Calculated properties

Calculations on orthorhombic TaRb2F7 (Pmmn, orthorhombic) with HSE06 yield a theoretical least direct gap of 7.92 eV.

Calculations on monoclinic ThLaPN4 (P2_1/m, monoclinic) with HSE06 yield a theoretical least direct gap of 3.39 eV.

With HSEsol, we obtain for orthorhombic Si2As2Se7 (Imm2, orthorhombic) a theoretical least direct gap of 2.39 eV and a density of 3.50 g/cm³.

With r2SCAN+U, we obtain for trigonal Sn2FeFrO6 (P-31m, trigonal) a theoretical least direct gap of 2.63 eV.

With r2SCANh, we obtain for hexagonal RuKO3 (P6_3/mmc, hexagonal) a theoretical least direct gap of 2.26 eV and a density of 4.11 g/cm³.

Calculations on orthorhombic LiOH·H2O (Ama2, orthorhombic) with r2SCAN+rVV10 yield a theoretical least direct gap of 5.54 eV.

With r2SCANh, we obtain for ferroelectric NbLiO3 a theoretical least direct gap of 4.96 eV, a density of 4.68 g/cm³ and an energy above competing phases of -28 meV/atom. Experimentally, it has a smallest direct gap of 4.0 eV (single crystal, 298 K, direct transition) and a density of 4.64 g/cm³ (trigonal, X-ray density).

With PBE, we obtain for Hf3N4 (P63/m) a theoretical least direct gap of 2.77 eV. As measured, Hf3N4 (cubic (c-Hf3N4), I-43d) has a band gap of 1.8 eV.

With HSE06, we obtain for tetragonal Be4KP3 (P4/mmm, tetragonal) a theoretical least direct gap of 1.65 eV.

With HSEsol, we obtain for CsLiCaTe2 (I-4m2) a theoretical least direct gap of 3.49 eV and a density of 3.86 g/cm³.

Calculations on orthorhombic Na2CsBO3 (Pmmn, orthorhombic) with r²SCAN yield a theoretical least direct gap of 4.33 eV.

Calculations on tetragonal InBaNaAs2 (I-4m2, tetragonal) with HSEsol yield a theoretical least direct gap of 0.21 eV and a density of 5.39 g/cm³.

With HSE06, we obtain for orthorhombic SnAs2S (Pmn2_1, orthorhombic) a theoretical least direct gap of 0.53 eV.

Calculations on triclinic K2S2O8 (P-1, triclinic) with HSE06 yield a theoretical least direct gap of 6.36 eV.

With HSE06, we obtain for CsInCl2F2 (P4/mmm) a theoretical least direct gap of 5.00 eV, a density of 3.83 g/cm³ and an energy above competing phases of 5 meV/atom.

Calculations on orthorhombic AuAgS (Fddd, orthorhombic) with HSE06 yield a theoretical least direct gap of 1.67 eV.

Calculations on rhombohedral SnLaLiP2 (R3m, rhombohedral) with r²SCAN yield a theoretical least direct gap of 0.89 eV.

With r²SCAN, we obtain for Mg6PtO8 (Fm-3m) a theoretical least direct gap of 3.03 eV.

With HSE06, we obtain for Fe3CrO6 (R-3) a theoretical least direct gap of 2.99 eV, a density of 5.27 g/cm³ and an energy above competing phases of 4 meV/atom.

With HSE06, we obtain for monoclinic BeCs2SiO4 (Cm, monoclinic) a theoretical least direct gap of 5.16 eV.

With HSE06+D3, we obtain for SrGeOSe2 (P212121) a theoretical least direct gap of 3.46 eV and a density of 4.77 g/cm³. In experiments on it, the band gap is 3.16 eV (orthorhombic) and the density is 4.6 g/cm³ (orthorhombic, X-ray diffraction).

Calculations on monoclinic SiB2O5 (C2, monoclinic) with PBE yield a theoretical least direct gap of 6.16 eV.

With r2SCAN+rVV10, we obtain for monoclinic OsO2F (C2, monoclinic) a theoretical least direct gap of 0.59 eV.

Calculations on orthorhombic Ti2Lu2O5Se2 (Cmmm, orthorhombic) with HSE06 yield a theoretical least direct gap of 1.45 eV.

Calculations on tetragonal ReNa2O4Cl (P-4, tetragonal) with HSE06 yield a theoretical least direct gap of 4.44 eV.

With HSE06, we obtain for tetragonal WNaKO4 (I-4, tetragonal) a theoretical least direct gap of 6.58 eV, a density of 3.77 g/cm³ and an energy above competing phases of 34 meV/atom.

With HSE06, we obtain for triclinic Fe4NaS4 (P1, triclinic) a theoretical least direct gap of 0.88 eV.

Calculations on tetragonal CaB2H8 (P-42m, tetragonal) with HSE06 yield a theoretical least direct gap of 6.37 eV.

With HSE06, we obtain for orthorhombic Bi3CaBa2K3 (Imm2, orthorhombic) a theoretical least direct gap of 1.36 eV.

Calculations on CsHPO3 (P-1) with HSE06 yield a theoretical least direct gap of 6.61 eV.

Calculations on tetragonal CuAcSrH6 (I4mm, tetragonal) with r2SCANh yield a theoretical least direct gap of 1.30 eV, a density of 6.10 g/cm³ and an energy above competing phases of 26 meV/atom.

With PBE, we obtain for NaCuCl2 (R-3m) a theoretical least direct gap of 2.98 eV.